Simulation summary

Formula & Symmetry & measured & Functional & Result \\
\hline
BaZnOS & Cmcm & - & r2SCAN & clamped-ion dielectric permittivity ε(∞) 4.76; ionic dielectric constant 10.4; optical refractive index 2.18; birefringence δ 0.163; reflectivity below the band gap 0.138; electronic dipole polarizability 10.4 Å³ per formula unit \\
Na$_2$Fe(SO$_4$)F$_3$ & P2$_1$/m, monoclinic & - & r2SCAN+U and HSE06 & clamped-ion dielectric permittivity ε(∞) 2.40; ionic dielectric constant 5.75; optical refractive index 1.55; birefringence δ 0.080; reflectivity below the band gap 0.047; electronic dipole polarizability 10.3 Å³ per formula unit \\
CaC2S2O6F6 & R-3 & - & HSE06 & clamped-ion dielectric permittivity ε(∞) 2.00; optical refractive index 1.41; birefringence δ 0.005; reflectivity below the band gap 0.029; electronic dipole polarizability 14.7 Å³ per formula unit \\
TlCu(SO$_4$)(OH) & P2$_1$/m, monoclinic & - & r2SCAN+rVV10 and HSE06 & clamped-ion dielectric permittivity ε(∞) 3.30; ionic dielectric constant 12.2; optical refractive index 1.82; birefringence δ 0.089; reflectivity below the band gap 0.084; electronic dipole polarizability 11.7 Å³ per formula unit \\
BaIn$_2$O$_4$ & P2$_1$/c, monoclinic & - & r2SCAN & clamped-ion dielectric permittivity ε(∞) 4.36; ionic dielectric constant 17.4; optical refractive index 2.09; birefringence δ 0.019; reflectivity below the band gap 0.124; electronic dipole polarizability 13.1 Å³ per formula unit \\
BaZrGeO$_5$ & C2/c, monoclinic & - & HSE06 & clamped-ion dielectric permittivity ε(∞) 3.51; optical refractive index 1.87; birefringence δ 0.070; reflectivity below the band gap 0.093; electronic dipole polarizability 13.1 Å³ per formula unit \\
La$_5$O$_2$NS$_4$ & C2/m, monoclinic & - & HSE06 & clamped-ion dielectric permittivity ε(∞) 5.54; optical refractive index 2.35; birefringence δ 0.090; reflectivity below the band gap 0.163; electronic dipole polarizability 38.3 Å³ per formula unit \\
Ba$_4$SeS$_3$ & Cmmm, orthorhombic & - & r2SCAN and r2SCAN+rVV10 & clamped-ion dielectric permittivity ε(∞) 4.51; ionic dielectric constant 8.08; optical refractive index 2.12; birefringence δ 0.001; reflectivity below the band gap 0.129; electronic dipole polarizability 34.5 Å³ per formula unit \\
Gd$_2$HfO$_5$ & Pnma, orthorhombic & - & r2SCAN and HSE06 & clamped-ion dielectric permittivity ε(∞) 3.75; ionic dielectric constant 10.4; optical refractive index 1.94; birefringence δ 0.020; reflectivity below the band gap 0.102; electronic dipole polarizability 13.4 Å³ per formula unit \\
BaAgBiTe$_3$ & P2$_1$/m, monoclinic & - & r2SCAN and r2SCAN+rVV10 & clamped-ion dielectric permittivity ε(∞) 10.7; ionic dielectric constant 18.1; optical refractive index 3.27; birefringence δ 0.559; reflectivity below the band gap 0.283; electronic dipole polarizability 37.4 Å³ per formula unit \\
vanadium pentoxide & Fdd2, orthorhombic & V2O5 (Pmmn): electronic permittivity = 4, refractive index = 2.42 & HSE06 & clamped-ion dielectric permittivity ε(∞) 2.92; optical refractive index 1.71; birefringence δ 0.253; reflectivity below the band gap 0.069; electronic dipole polarizability 13.1 Å³ per formula unit \\
LiBiO2 & Ibam & - & HSE06 & clamped-ion dielectric permittivity ε(∞) 4.75; optical refractive index 2.18; birefringence δ 0.349; reflectivity below the band gap 0.138; electronic dipole polarizability 7.43 Å³ per formula unit \\
Sm2TiO5 & Pnma & - & r2SCAN & clamped-ion dielectric permittivity ε(∞) 4.20; ionic dielectric constant 11.5; optical refractive index 2.05; birefringence δ 0.039; reflectivity below the band gap 0.119; electronic dipole polarizability 14.0 Å³ per formula unit \\
K$_2$AuP & Cmcm, orthorhombic & - & HSE06 & clamped-ion dielectric permittivity ε(∞) 5.98; optical refractive index 2.44; birefringence δ 0.721; reflectivity below the band gap 0.176; electronic dipole polarizability 16.2 Å³ per formula unit \\
cotunnite (lead chloride) & - & electronic permittivity = 4.5 (square of refractive index), refractive index = 2.22 (at 589 nm) & r2SCAN and r2SCAN+rVV10 & clamped-ion dielectric permittivity ε(∞) 4.72; ionic dielectric constant 27.0; optical refractive index 2.17; birefringence δ 0.059; reflectivity below the band gap 0.137; electronic dipole polarizability 10.2 Å³ per formula unit \\
TlBaVO4 & Pnma & - & HSE06 & clamped-ion dielectric permittivity ε(∞) 3.91; optical refractive index 1.98; birefringence δ 0.060; reflectivity below the band gap 0.108; electronic dipole polarizability 14.4 Å³ per formula unit \\
Ca3MoN3 & Cmcm & - & HSE06 & clamped-ion dielectric permittivity ε(∞) 9.82; optical refractive index 3.13; birefringence δ 0.223; reflectivity below the band gap 0.266; electronic dipole polarizability 20.3 Å³ per formula unit \\
Ba3Zn5In2O11 & F-43m & - & HSE06 & clamped-ion dielectric permittivity ε(∞) 3.87; optical refractive index 1.97; birefringence δ 0.000; reflectivity below the band gap 0.106; electronic dipole polarizability 34.8 Å³ per formula unit \\
MnTi(BO$_3$)$_2$ & R$\bar{3}$, rhombohedral & - & HSE06 & clamped-ion dielectric permittivity ε(∞) 4.07; optical refractive index 2.02; birefringence δ 0.134; reflectivity below the band gap 0.114; electronic dipole polarizability 11.6 Å³ per formula unit \\
ZnCrTiS$_4$ & Imma, orthorhombic & - & HSE06 & clamped-ion dielectric permittivity ε(∞) 7.56; optical refractive index 2.75; birefringence δ 0.042; reflectivity below the band gap 0.218; electronic dipole polarizability 21.1 Å³ per formula unit \\
Ca3TeSe2 & P-3m1 & - & r2SCAN and r2SCAN+rVV10 & clamped-ion dielectric permittivity ε(∞) 5.45; ionic dielectric constant 5.63; optical refractive index 2.33; birefringence δ 0.013; reflectivity below the band gap 0.160; electronic dipole polarizability 23.7 Å³ per formula unit \\
TaRuAs & F-43m & - & r2SCAN & clamped-ion dielectric permittivity ε(∞) 18.0; ionic dielectric constant 11.0; optical refractive index 4.24; birefringence δ 0.000; reflectivity below the band gap 0.382; electronic dipole polarizability 10.6 Å³ per formula unit \\
ScIn$_3$S$_6$ & R3, rhombohedral & - & HSE06 & clamped-ion dielectric permittivity ε(∞) 7.23; optical refractive index 2.69; birefringence δ 0.020; reflectivity below the band gap 0.210; electronic dipole polarizability 35.5 Å³ per formula unit \\
Hg$_2$ZnS$_3$ & P3m1, trigonal & - & HSE06 & clamped-ion dielectric permittivity ε(∞) 6.92; optical refractive index 2.63; birefringence δ 0.051; reflectivity below the band gap 0.202; electronic dipole polarizability 22.6 Å³ per formula unit \\